r2SCAN with HSE06 band edges predicts that antimony substituting for tellurium (SbTe) in CaZr₂TeO₈ (Cmmm) (remark: further charges may be stable) has a number of unpaired electrons in the 0 charge state of 1 and a number of unpaired electrons in the -1 charge state of 0.00.
r2SCAN with HSE06 band edges predicts that nitrogen substituting for oxygen (NO) in Y₃O₄Br (Cmcm) (Wyckoff site 8f, x = 0, y = 0.27, z = 0.09) has a number of unpaired electrons in the +3 charge state of 2, a number of unpaired electrons in the +2 charge state of 1, a number of unpaired electrons in the +1 charge state of 0.00, a number of unpaired electrons in the 0 charge state of 1 and a number of unpaired electrons in the -1 charge state of 0.00.